Computed values

According to SevenNet-0 (machine-learned potential), trigonal Be<sub>4</sub>CdSe<sub>5</sub> (P3m1) has a shear modulus (Hill average) of 27.50 GPa, a Young's modulus (Hill average) of 71.83 GPa, an elastic constant C11 of 97.95 GPa, an elastic constant C12 of 38.78 GPa, an elastic constant C13 of 39.01 GPa and an elastic constant C33 of 130.2 GPa.
According to PET-OMat-S (machine-learned potential), trigonal SnPb<sub>2</sub>STe<sub>2</sub> (P-3m1) has a shear modulus (Hill average) of 20.93 GPa, a Young's modulus (Hill average) of 53.80 GPa, an elastic constant C11 of 68.54 GPa, an elastic constant C12 of 23.87 GPa, an elastic constant C13 of 33.68 GPa and an elastic constant C33 of 56.14 GPa.
At the MACE-MPA-0 (machine-learned potential) level, Mg3CdO4 (R-3m) shows a shear modulus (Hill average) of 82.59 GPa, a Young's modulus (Hill average) of 208.0 GPa, an elastic constant C11 of 262.7 GPa, an elastic constant C12 of 85.15 GPa, an elastic constant C13 of 78.83 GPa and an elastic constant C33 of 285.3 GPa.
According to PET-MAD-S 1.6 (machine-learned potential), tetragonal InBAsSb (P4/mmm) has a shear modulus (Hill average) of 29.28 GPa, a Young's modulus (Hill average) of 77.71 GPa, an elastic constant C11 of 147.6 GPa, an elastic constant C12 of 74.17 GPa, an elastic constant C13 of 28.37 GPa and an elastic constant C33 of 128.6 GPa.
According to PET-OMat-S (machine-learned potential), rhombohedral Ti<sub>3</sub>Co<sub>4</sub>Pt (R-3m) has a shear modulus (Hill average) of 55.80 GPa, a Young's modulus (Hill average) of 152.0 GPa, an elastic constant C11 of 288.4 GPa, an elastic constant C12 of 155.9 GPa, an elastic constant C13 of 120.8 GPa and an elastic constant C33 of 282.6 GPa.
At the MACE-MPA-0 (machine-learned potential) level, monoclinic Sr<sub>2</sub>LuNbO<sub>6</sub> (C2/m) shows a shear modulus (Hill average) of 71.69 GPa, a Young's modulus (Hill average) of 183.1 GPa, a Poisson's ratio (Hill average) of 0.277, a longitudinal speed of sound in a polycrystal of 6.067 km/s, a transverse speed of sound in a polycrystal of 3.371 km/s and an elastic Debye temperature of 461.7 K.
At the MACE-MPA-0 (machine-learned potential) level, rhombohedral InGa<sub>2</sub>B<sub>2</sub>Bi<sub>5</sub> (R3m) shows a shear modulus (Hill average) of 13.68 GPa, a Young's modulus (Hill average) of 37.10 GPa, an elastic constant C11 of 55.06 GPa, an elastic constant C12 of 25.77 GPa, an elastic constant C13 of 39.44 GPa and an elastic constant C33 of 91.80 GPa.
According to PET-OMat-S (machine-learned potential), tetragonal SrVAlS<sub>4</sub> (P4/nbm) has a shear modulus (Hill average) of 13.14 GPa, a Young's modulus (Hill average) of 34.72 GPa, an elastic constant C11 of 49.46 GPa, an elastic constant C12 of 20.16 GPa, an elastic constant C13 of 17.85 GPa and an elastic constant C33 of 87.86 GPa.